Simulation summary

[vdW-DF2] In2NP (space group Pmm2), In_i^0 defect, 24-atom cell, from the pure elements (remark: doubtful: it includes the strain energy of another functional's geometry): defect formation enthalpy ΔHf = 4.01 eV
[MACE-MPA-0 (machine-learned potential)] WRu2Zn (space group Fm-3m), V_W^0 defect, 32-atom cell, from the pure elements: defect formation enthalpy ΔHf = 2.32 eV
[PET-MAD-S 1.6 (machine-learned potential)] Mg3Ag4Al (space group R-3m), Mg_Ag^0 defect (8-fold site), 32-atom cell, from the pure elements: defect formation enthalpy ΔHf = 0.62 eV
[PET-OMat-S (machine-learned potential)] ScAu4Zn3 (space group P4/mmm), neutral Zn vacancy (site 3 of 3), 32-atom cell, from the pure elements: defect formation enthalpy ΔHf = 0.62 eV
[HSE06] GaAl6Sb7 (space group R3m), V_Sb^0 defect (site 2 of 7), 42-atom cell, from the pure elements (remark: doubtful: it includes the strain energy of another functional's geometry): defect formation enthalpy ΔHf = 4.08 eV
[r²SCAN] V3CoGaSe8 (space group R3m), v_Se^0 defect (next to 1 Ga and 3 V), 26-atom cell, from the pure elements (remark: doubtful): defect formation enthalpy ΔHf = 2.97 eV
[HSE06] Hf2TaSSe5, neutral Hf vacancy (next to 2 S and 4 Se) in a sheet, 27-atom cell, from the pure elements (remark: doubtful: it includes the strain energy of another functional's geometry): defect formation enthalpy ΔHf = 5.60 eV
[r2SCAN+rVV10] CaPdNiAl5 (space group Imm2), V_Ni^0 defect, 32-atom cell, from the pure elements (remark: doubtful: it includes the strain energy of another functional's geometry): defect formation enthalpy ΔHf = 2.02 eV
[PET-OMat-S (machine-learned potential)] InGa3P2Sb2 (space group P-4m2), neutral P-on-Sb antisite, 32-atom cell, from the pure elements: defect formation enthalpy ΔHf = -0.42 eV
[HSE06] Sn3Ge5Se3Te5 (space group Pm), neutral Se-on-Sn antisite (site 2 of 3), 32-atom cell, from the pure elements (remark: doubtful: it includes the strain energy of another functional's geometry): defect formation enthalpy ΔHf = 1.18 eV
[SevenNet-l3i5 (machine-learned potential)] Zr7TiN8 (space group P4/mmm), V_N^0 defect (site 3 of 4), 32-atom cell, from the pure elements: defect formation enthalpy ΔHf = 2.77 eV
[PET-OMat-S (machine-learned potential)] BaTiAs2O8 (space group P-3), Ti_As^0 defect, 36-atom cell, from the pure elements: defect formation enthalpy ΔHf = -3.73 eV
[HSE06] SrAg8Ga4 (space group C2/m), V_Ag^0 defect (10-fold site), 26-atom cell, from the pure elements (remark: doubtful: it includes the strain energy of another functional's geometry): defect formation enthalpy ΔHf = 0.60 eV
[HSE06] Sr2Zn3InAl4 (space group P-4m2), V_Al^0 defect (site 2 of 3), 30-atom cell, from the pure elements (remark: doubtful: it includes the strain energy of another functional's geometry): defect formation enthalpy ΔHf = 1.44 eV
[MACE-MPA-0 (machine-learned potential)] Ca3Au2Zn9 (space group C2/m), V_Ca^0 defect (next to 2 Au and 14 Zn), 28-atom cell, from the pure elements: defect formation enthalpy ΔHf = 2.39 eV
[PET-OMat-S (machine-learned potential)] Y2MnNi4P3 (space group P-4m2), N_i^0 defect, 40-atom cell, from the pure elements: defect formation enthalpy ΔHf = 0.66 eV
[GGA-PBEsol] AsNbO4 (space group Pc), V_O^0 defect (site 1 of 4), 24-atom cell, from the pure elements: defect formation enthalpy ΔHf = 4.14 eV
[LDA] Sn4SiGe5 (space group Cm), Si_Ge^0 defect (site 5 of 5), 30-atom cell, from the pure elements: defect formation enthalpy ΔHf = 0.14 eV
[BEEF-vdW] quadruple perovskite LaFe4Cu3O12, V_Fe^0 defect, 40-atom cell, from the pure elements (remark: doubtful: it includes the strain energy of another functional's geometry): defect formation enthalpy ΔHf = 3.65 eV
[MACE-MPA-0 (machine-learned potential)] CaHfO3 (calcium hafnium oxide) (space group Imma), V_Hf^0 defect, 30-atom cell, from the pure elements: defect formation enthalpy ΔHf = 16.87 eV
[HSE06] Sc3CoAl5 (space group Amm2), Sc_Al^0 defect (6-fold site), 36-atom cell, from the pure elements (remark: doubtful: it includes the strain energy of another functional's geometry): defect formation enthalpy ΔHf = 0.90 eV
[TM] Ba2SnBiO6 (space group Fm-3m), Sn_Bi^0 defect, 40-atom cell, from the pure elements (remark: doubtful: it includes the strain energy of another functional's geometry): defect formation enthalpy ΔHf = -2.28 eV
[r²SCAN] La2PdNi3As4 (space group P-4m2), Pd_Ni^0 defect (4-fold site), 30-atom cell, from the pure elements: defect formation enthalpy ΔHf = -0.64 eV
[GGA-PBEsol] Ca5Sn3H (space group Fmmm), V_Ca^0 defect (4-fold site), 36-atom cell, from the pure elements: defect formation enthalpy ΔHf = 2.57 eV
[optB86b-vdW] NiCu7 (space group P2/m), V_Cu^0 defect (site 3 of 5), 32-atom cell, Ni-rich (remark: doubtful: it includes the strain energy of another functional's geometry): defect formation enthalpy ΔHf = 1.38 eV
[GGA-PBEsol] MgCdZn2O4 (space group I-42m), Zn_Cd^0 defect, 32-atom cell, from the pure elements: defect formation enthalpy ΔHf = -0.90 eV
[PET-MAD-S 1.6 (machine-learned potential)] Tl2PdCuF6 (space group I4/mmm), F_i^0 defect, 30-atom cell, from the pure elements: defect formation enthalpy ΔHf = -0.30 eV
[MACE-MPA-0+D3(BJ) (machine-learned potential)] CdZn2STe2 (space group C222), neutral Cu interstitial, 24-atom cell, from the pure elements: defect formation enthalpy ΔHf = 0.34 eV
[PBEsol+D3] Mg2CdZnO4 (space group P4/mmm), V_Cd^0 defect, 32-atom cell, from the pure elements (remark: doubtful: it includes the strain energy of another functional's geometry): defect formation enthalpy ΔHf = 4.14 eV
[r2SCAN+D3(BJ)-ATM] La6PtSe3S2 (space group P-1), Pt_La^0 defect (next to 2 Pt, 1 S and 3 Se), 36-atom cell, from the pure elements (remark: doubtful: it includes the strain energy of another functional's geometry): defect formation enthalpy ΔHf = 2.48 eV
[HSE06] Ga2Al2N3As (space group P1), Al_As^0 defect (next to 1 Al and 3 Ga), 32-atom cell, from the pure elements (remark: doubtful: it includes the strain energy of another functional's geometry): defect formation enthalpy ΔHf = 2.86 eV
[r²SCAN] Hf2MoGa5 (space group I4/mmm), neutral Ga-on-Hf antisite, 32-atom cell, from the pure elements: defect formation enthalpy ΔHf = 1.89 eV